{"compound": "Ni₃Pr₂Ge₅", "space_group": "No. 72", "method": "r2SCAN meta-GGA", "nearest neighbours (Ni–Ge) [Å]": 2.37, "nearest neighbours (Pr–Ge) [Å]": 2.97}
{"compound": "Fe3Co4", "space_group": "R-3m", "method": "r2SCAN meta-GGA", "nearest neighbours (Fe–Co) [Å]": 2.43}
{"compound": "CoFe₂Ge", "space_group": "No. 123", "method": "r2SCAN meta-GGA", "nearest neighbours (Co–Ge) [Å]": 2.55, "nearest neighbours (Fe–Fe) [Å]": 2.55}
{"compound": "CuCo₂V", "space_group": "No. 225", "method": "r2SCAN meta-GGA", "nearest neighbours (Co–Cu) [Å]": 2.46, "nearest neighbours (V–Co) [Å]": 2.46}
{"compound": "ZnBiBa₂O₆", "space_group": "No. 225", "method": "r2SCAN meta-GGA", "nearest neighbours (Zn–O) [Å]": 2.06, "nearest neighbours (Bi–O) [Å]": 2.09, "nearest neighbours (Ba–O) [Å]": 2.94}
{"compound": "LaIrPtGa5", "space_group": "Imm2", "method": "r2SCAN meta-GGA", "nearest neighbours (Ir–Ga) [Å]": 2.37, "nearest neighbours (Pt–Ga) [Å]": 2.39, "nearest neighbours (La–Pt) [Å]": 3.31}
{"compound": "Pd2Ag5Au4", "space_group": "P2/m", "method": "r2SCAN meta-GGA", "nearest neighbours (Pd–Pd) [Å]": 2.67, "nearest neighbours (Pd–Ag) [Å]": 2.74, "nearest neighbours (Pd–Au) [Å]": 2.78, "nearest neighbours (Ag–Ag) [Å]": 2.82, "nearest neighbours (Au–Au) [Å]": 2.82}
{"compound": "In₃Au₂MgCa₂", "space_group": "No. 8", "method": "r2SCAN meta-GGA", "nearest neighbours (Mg–Au) [Å]": 2.74, "nearest neighbours (Au–In) [Å]": 2.82, "nearest neighbours (Ca–Au) [Å]": 3.02}
{"compound": "UAcRb₂S₄", "space_group": "No. 10", "method": "r2SCAN+rVV10", "nearest neighbours (U–S) [Å]": 2.86, "nearest neighbours (Ac–S) [Å]": 2.98, "nearest neighbours (Rb–S) [Å]": 3.32}
{"compound": "RaCuCmSe3", "space_group": "Cmcm", "method": "r2SCAN+rVV10", "nearest neighbours (Cu–Se) [Å]": 2.46, "nearest neighbours (Cm–Se) [Å]": 2.85, "nearest neighbours (Ra–Se) [Å]": 3.33}
{"compound": "CaNi2Ga9", "space_group": "P6/mmm", "method": "r2SCAN meta-GGA", "nearest neighbours (Ni–Ga) [Å]": 2.27, "nearest neighbours (Ca–Ga) [Å]": 3.38}
{"compound": "ZnRh₂Sc₂", "space_group": "No. 71", "method": "r2SCAN meta-GGA", "nearest neighbours (Rh–Zn) [Å]": 2.52, "nearest neighbours (Sc–Rh) [Å]": 2.69}
{"compound": "ZnPtNb", "space_group": "No. 194", "method": "r2SCAN meta-GGA", "nearest neighbours (Pt–Zn) [Å]": 2.58, "nearest neighbours (Nb–Nb) [Å]": 2.65}
{"compound": "V₄Ta₂C₃As₃", "space_group": "No. 15", "method": "r2SCAN meta-GGA", "nearest neighbours (V–C) [Å]": 2.08, "nearest neighbours (Ta–C) [Å]": 2.15, "nearest neighbours (V–As) [Å]": 2.56}
{"compound": "Al₂Sr₃Ge₂", "space_group": "No. 12", "method": "r2SCAN meta-GGA", "nearest neighbours (Al–Ge) [Å]": 2.53, "nearest neighbours (Sr–Ge) [Å]": 3.21, "nearest neighbours (Sr–Al) [Å]": 3.31}
{"compound": "FeRbF₄", "space_group": "No. 59", "method": "r2SCAN+U", "nearest neighbours (Fe–F) [Å]": 1.88, "nearest neighbours (Rb–F) [Å]": 2.84}
{"compound": "Ti2Ir5AlB2", "space_group": "P4/mbm", "method": "r2SCAN meta-GGA", "nearest neighbours (Ir–B) [Å]": 2.18, "nearest neighbours (Ir–Al) [Å]": 2.57, "nearest neighbours (Ti–B) [Å]": 2.60}
{"compound": "Fe₉HfMg₂", "space_group": "No. 166", "method": "r2SCAN meta-GGA", "nearest neighbours (Fe–Fe) [Å]": 2.45, "nearest neighbours (Hf–Fe) [Å]": 2.85, "nearest neighbours (Mg–Fe) [Å]": 2.85}
{"compound": "Sr3Zn2Si4", "space_group": "C2/m", "method": "r2SCAN meta-GGA", "nearest neighbours (Zn–Si) [Å]": 2.40, "nearest neighbours (Sr–Zn) [Å]": 3.29, "nearest neighbours (Sr–Si) [Å]": 3.31}
{"compound": "Pt₂HfScLa₂", "space_group": "No. 72", "method": "r2SCAN meta-GGA", "nearest neighbours (Hf–Pt) [Å]": 2.68, "nearest neighbours (Sc–Pt) [Å]": 2.75, "nearest neighbours (La–Pt) [Å]": 2.90}
{"compound": "ZrNbSb", "space_group": "I4/mmm", "method": "r2SCAN meta-GGA", "nearest neighbours (Nb–Nb) [Å]": 2.91, "nearest neighbours (Nb–Sb) [Å]": 2.92, "nearest neighbours (Zr–Sb) [Å]": 2.94}
{"compound": "Ir₂VTi₅", "space_group": "No. 115", "method": "r2SCAN meta-GGA", "nearest neighbours (Ti–V) [Å]": 2.45, "nearest neighbours (Ti–Ti) [Å]": 2.49, "nearest neighbours (Ti–Ir) [Å]": 2.74}
{"compound": "Sn₃ZrSc₅", "space_group": "No. 193", "method": "r2SCAN meta-GGA", "nearest neighbours (Sc–Sn) [Å]": 2.90, "nearest neighbours (Sc–Sc) [Å]": 3.06, "nearest neighbours (Zr–Zr) [Å]": 3.06}
{"compound": "CrPbF₅", "space_group": "No. 15", "method": "r2SCAN+U", "nearest neighbours (Cr–F) [Å]": 1.88, "nearest neighbours (Pb–F) [Å]": 2.38}